Calculations on the (110) surface of Nb2CrRu (P4/mmm) (4.4 Å film) with r2SCAN+SOC yield an electron work function of 4.37 eV.
Calculations on Ga substituting for Sn in a sheet of ZrSnSe4 (16.7% Ga) with MVS yield an electron work function of 6.67 eV.
Calculations on the (010) surface of Mg2GeO4 (Pbam) (18.0 Å film) with r2SCAN meta-GGA yield a CBM depth below vacuum of 2.70 eV.
Calculations on a (10-10) slab of YPd2Si (P6_3/mmc, no. 194) (film 7.3 angstroms in thickness) with HSE06 hybrid DFT (remark: doubtful: it includes the strain energy of another functional's geometry) yield a γ_surf of 1.70 J/m^2.
With r2SCAN meta-GGA, we obtain for Hf substituting for Cu in SrCu2O3 (Cmmm) (1 in 12) a length of lattice vector a of 3.988 Å, a lattice parameter b of 11.49 Å, a lattice parameter c of 3.521 Å, an average distance from the dopant site to its 4 nearest neighbors of 2.022 Å and a relative change in volume per atom of 1.493 %.
With HSE06 hybrid DFT, we obtain for a (10-10) slab of Co2AlSi2 (P-3m1, no. 164) (film 10.1 angstroms in thickness) an electron work function of 4.61 eV.
With HSE06 hybrid DFT, we obtain for the (110) surface of TiVO4 (C2221) (9.2 Å film) (remark: doubtful: the cells may differ in a second way, such as a distortion that only some of them made, so their differences needn't come from the stated change) an ionization potential (IP) of 5.99 eV.
With r2SCAN+rVV10, we obtain for SnPtO4 (C2/m) a harmonic mean of the directional hole effective masses of 2.615 m0.
Calculations on a (001) slab of antiferroelectric sodium cyanide (film 4.9 angstroms in thickness) with HISS (remark: doubtful: it includes the strain energy of another functional's geometry) yield a γ_surf of 0.42 J/m^2.
Calculations on HfPtSi (Pnma, no. 62) with AM05 (remark: doubtful: it includes the strain energy of another functional's geometry) yield an E_form of -1.19 eV atom⁻¹.
Calculations on O replacing C in V4In2CN (P-3m1, no. 164) (site fraction 1/4) with r2SCAN meta-GGA yield a substitution energy E_sub of -1.63 eV.
Calculations on Au5Cu (P-62m, no. 189) with r2SCAN+SOC yield a volume of 16.5 Å3/atom.